{"compound": "bare W(110) slab", "system": "reaction Mo(NtBu)2(NMe2)2 → Mo(NtBu)(NMe2)2* + NtBu* (Mo(NtBu)2(NMe2)2 = bis(tert-butylimido)bis(dimethylamido)molybdenum) at a full inhibitor layer of aniline (bound by aniline → C6H6N* + ½ H2; 2.7 per nm²), less one molecule per cell,, 1.48 nm² periodic slab model", "method": "rev-vdW-DF2//r2SCAN+rVV10", "remark": "not checked against measurements; from a constrained structure, not a true saddle", "energy of the transition state with respect to the separated reactants [eV]": 1.47, "ΔE‡ (from the adsorbed state) [eV]": 2.51, "ΔE‡ shift of the TS level by the inhibitor (inhibited − uninhibited, best site on each) [eV]": 5.93}